DFT results

With r²SCAN on r²SCAN+rVV10 geometries, we obtain for a t-HfO₂ (101) slab in vacuum (P42/nmc, 5 cation layers) (reference cell for hkl: 3.6 × 3.6 × 5.2 Å, adsorbate loading per face: 3 NH₃ per 45 Å²) (remark: not checked against measurements; it may have no barrier to the lower form; sensitive to the arrangement of H; only metastable) a magnitude of the vacuum-level offset between the two faces of 0.00 eV.

Calculations on an unsupported 4-cation-layer (100) slab cleaved from ferroelectric o-ZrO₂ (Pca21) (c as the polar axis, uptake of 2 H₂O per surface in a 26 Å² cell) with HSE06 on r²SCAN+rVV10 geometries (remark: not checked against measurements; sensitive to the arrangement of H) yield a magnitude of the vacuum-level offset between the two faces of 0.01 eV and an ionization energy shift with respect to the bare film (referenced to the bulk band edge, average of both faces) of -1.63 eV.

Calculations on an unsupported 6-cation-layer (010) slab cleaved from ferroelectric o-Hf₀.₅Zr₀.₅O₂ (Pca21) (P ∥ c, alternating Hf/Zr planes, 1 HCl(ads)/27 Å² on each face) with HSE06 on r²SCAN+rVV10 geometries (remark: not checked against measurements; sensitive to the arrangement of H) yield a magnitude of the vacuum-level offset between the two faces of 0.00 eV and an ionization energy shift with respect to the bare film (referenced to the bulk band edge, average of both faces) of 0.57 eV.